DFT results

Sn3Ge5Si2O20 (P2)
functional: DFT-HSE06
computed minimum direct band gap: 3.91 eV

Ag<sub>2</sub>ZnSnO<sub>4</sub> (P2/m)
functional: DFT-HSE06
ΔH<sub>f</sub>: -1.04 eV atom⁻¹

DyTaN<sub>2</sub>S (P3m1)
functional: DFT-HSE06
remark: 4f levels left out
computed electronic band gap: 1.78 eV

AgAsS<sub>2</sub> (Cc)
functional: DFT-HSE06
computed minimum direct band gap: 1.40 eV
observed: AgAsS2 (phase not stated): smallest direct gap = 2.14 eV (293 K, photoconductivity spectral maximum)

(102) BaNi<sub>2</sub>Ge<sub>2</sub> surface (I4/mmm), spin polarisation off
functional: DFT-r2SCAN
surface energy γ: 0.87 J/m²

NaBi<sub>3</sub>Ge<sub>2</sub>As<sub>6</sub>O<sub>24</sub> (P-3)
functional: DFT-HSE06
ΔH<sub>f</sub>: -1.38 eV atom⁻¹

Li<sub>5</sub>Cr<sub>2</sub>V<sub>5</sub>O<sub>12</sub> (P1)
functional: r2SCAN+U, at 300 K with vibrations
mean atomic volume at T = 300 K including lattice vibrations from r2SCAN with a Hubbard U correction: 9.05 A^3/atom

Cu<sub>3</sub>ScIn<sub>2</sub>O<sub>6</sub> (P6<sub>3</sub>/mcm)
functional: r2SCAN+U
computed electronic band gap: 1.64 eV

K3Pb5ThF17 (Pm, No. 6)
functional: DFT-r2SCAN
magnetic moment per atom: 0.00 μ_B/atom

BeB4 (Pnma)
functional: DFT-r2SCAN
ΔH<sub>f</sub>: 0.09 eV atom⁻¹
observed: BeB4 (phase not stated): formation enthalpy = -20.8 kcal/mol (298 K)

Nb<sub>4</sub>CN<sub>2</sub> (I4/mmm), spin-orbit: if heavy
functional: DFT-r2SCAN
logarithmic average phonon frequency ω<sub>log</sub> in r2SCAN, including any spin-orbit correction: 20.8 meV
clean-limit London penetration depth (r2SCAN, with any spin-orbit correction): 55 nm
r2SCAN superconducting coherence length in the clean limit, including any spin-orbit correction: 30 nm
relative width of the superconducting gap distribution on the Fermi surface in r2SCAN, with any spin-orbit coupling correction: 70 %
λ<sub>ep</sub>⟨(ħω)²⟩ in r²SCAN, including any correction for spin–orbit coupling: 864 meV²

Na<sub>2</sub>TaN<sub>2</sub> (P-3m1)
functional: DFT-PBEsol
volumetric mass density: 5.66 g cm⁻³
electronic DOS g(E<sub>F</sub>): 0.25 per eV per atom